CuZr [Pm-3m], uniaxial strain ε = +0.5% along [110] / DFT-LDA / N(E) within ~0.2 eV of E<sub>F</sub>: 1.278 states/eV per atom / Fermi-surface average of v<sub>F</sub>: 3.232 10⁵ m/s / E(ε) − E(0): 0.094 meV atom⁻¹ / uniaxial normal stress (compression negative): 0.378 GPa
Hf<sub>3</sub>Nb<sub>2</sub>C<sub>5</sub> [R-3m] / MACE-MPA-0 (machine-learned potential) / V/N: 12.1 Å3/atom
InGaPAs [R3m] / revPBE (remark: doubtful: it includes the strain energy of another functional's geometry) / formation energy per atom: -0.24 eV atom⁻¹
copper aluminum ditelluride [P3m1], -1% biaxial strain parallel to (0001) / GGA-PBE / E(ε) − E(0): 1.454 meV atom⁻¹ / average in-plane stress (tensile positive): -0.914 GPa
Tb<sub>3</sub>FeGaS<sub>7</sub> [P6<sub>3</sub>] / GGA-PBE (remark: 4f levels left out) / theoretical band gap on the k-point mesh, which may exceed the true gap (0 if below 0.1 eV): 0.00 eV
GeBi<sub>2</sub>Te<sub>4</sub>, ultrathin sheet, biaxially strained in plane by +2% / GGA-PBEsol / theoretical bandgap: 0.19 eV
Co<sub>3</sub>NiSi<sub>4</sub> [R3], in the unit cell of Co<sub>3</sub>PtSi<sub>4</sub> / r²SCAN / N(E) within ~0.2 eV of E<sub>F</sub>: 0.405 states/eV per atom
Fe<sub>7</sub>Co<sub>4</sub>Ni<sub>3</sub> [P4/mmm], -2.25% uniaxial deformation along [001], cell otherwise fixed / GGA-PBEsol / total magnetic moment per atom: 1.96 μB per atom